First-principles data

Within v2-sregTM, nickel at the rhodium position (NiRh) (13-fold site) in Mg5Rh6P (space group C2/m) (1 out of 12) is found to have a N(E) within ~0.4 eV of EF of 0.333 states/eV per atom.

Within HISS, a neutral vacancy on the nitrogen sublattice (VN) in Zr4InGeN2 (space group P-6m2) (32-site supercell) is found to have a N(E) within ~0.4 eV of EF of 0.388 states/eV per atom.

Within TM, MgSnIn4Se8 (space group R3m) is found to have a N(E) within ~0.4 eV of EF of 0.209 states/eV per atom.

A neutral Te-on-Sb antisite in Ag2SnSbTe4 (space group P2/m) (32-atom cell) was studied in HSE, where its N(E) within ~0.4 eV of EF equals 0.249 states/eV per atom.

Within HLE17, W2Ir9Pt (space group P4/mmm) is found to have a N(E) within ~0.4 eV of EF of 0.748 states/eV per atom.

A neutral Mn vacancy (site 2 of 3) in Mn5Co3 (space group Cmmm) (32-atom cell) was studied in GGA-PBEsol (remark: doubtful: the cells may be in different spin or electronic states, so their differences needn't come from the stated change), where its N(E) within ~0.4 eV of EF equals 1.067 states/eV per atom, its spin polarisation of the electronic states near the Fermi level equals -3.62 %, its cell spin magnetic moment equals 1.529 μ_B and its maximum atom-resolved spin moment equals 2.086 μ_B.

Cd substituting for In in Sc3Ru2In3 (space group P-62m) (1 in 9) was studied in vdW-DF-cx, where its N(E) within ~0.4 eV of EF equals 0.706 states/eV per atom.

Within r2SCAN+SOC, a neutral vacancy on the aluminum sublattice (VAl) (next to 13 Cu and 1 Ru) in RuCu8Al3 (space group P3m1) (48-site supercell) is found to have a N(E) within ~0.4 eV of EF of 0.336 states/eV per atom.

Within r²SCAN, neutral indium on the zinc site (InZn) in Zr2ZnIn (space group P4/mmm) (32-site supercell) is found to have a N(E) within ~0.4 eV of EF of 0.753 states/eV per atom.

In3Se2 (space group C2/m) was studied in mBEEF, where its N(E) within ~0.4 eV of EF equals 0.283 states/eV per atom.

AuSbTe2 (space group Cmmm) was studied in r2SCAN+SOC, where its N(E) within ~0.4 eV of EF equals 0.459 states/eV per atom.

Within AM05, mercury at the zinc position (HgZn) (next to 6 Pd and 8 Zn) in Pd2Zn3 (space group R-3m) (1 out of 21) (remark: doubtful) is found to have a N(E) within ~0.4 eV of EF of 0.227 states/eV per atom.

Within optB88-vdW, neutral niobium on the tungsten site (NbW) (site 1 of 2) in NbWS4 (space group R3m) (36-site supercell) is found to have a N(E) within ~0.4 eV of EF of 0.464 states/eV per atom.

Within MS-B86bl, Ti2AlN (space group R3m) is found to have a N(E) within ~0.4 eV of EF of 0.427 states/eV per atom.

A neutral vacancy on the strontium sublattice (VSr) in SrMg6Ga2 (space group P4/mmm) (36-site supercell) was studied in GGA-PBEsol, where its N(E) within ~0.4 eV of EF equals 0.436 states/eV per atom.

HfPtCuIn (space group F-43m) was studied in GGA-PBEsol, where its N(E) within ~0.4 eV of EF equals 0.360 states/eV per atom.

Within r2SCAN+rVV10, hafnium at the zirconium position (HfZr) in CdI2-type ZrTe2 (1 out of 9) is found to have a N(E) within ~0.4 eV of EF of 0.246 states/eV per atom.

Within GGA-PBEsol, YSc2Al (space group P4/mmm) is found to have a N(E) within ~0.4 eV of EF of 1.185 states/eV per atom.

La6BiSb3Te2 (space group P-1) was studied in HISS, where its N(E) within ~0.4 eV of EF equals 0.298 states/eV per atom.

Neutral aluminum on the copper site (AlCu) in CrCuAl (space group P4/nmm) (24-site supercell) was studied in r²SCAN, where its N(E) within ~0.4 eV of EF equals 0.445 states/eV per atom.

Within r²SCAN, Ni substituting for Zn in LaPt2Zn3 (space group P6/mmm) (1 in 18) is found to have a N(E) within ~0.4 eV of EF of 0.441 states/eV per atom.

Neutral copper on the cobalt site (CuCo) in CoNi4Cu3 (space group P2/m) (32-site supercell) was studied in r²SCAN, where its N(E) within ~0.4 eV of EF equals 0.971 states/eV per atom, its spin polarisation of the electronic states near the Fermi level equals -57.08 %, its cell spin magnetic moment equals 13.52 μ_B and its maximum atom-resolved spin moment equals 2.050 μ_B.

Within DFT-LDA, Mo6PtNi (space group P4/mmm) is found to have a N(E) within ~0.4 eV of EF of 0.899 states/eV per atom.

Within HSE12+SOC, Ru8PbB9 (space group R3m) (closely spaced impurity pair) is found to have a N(E) within ~0.4 eV of EF of 0.182 states/eV per atom.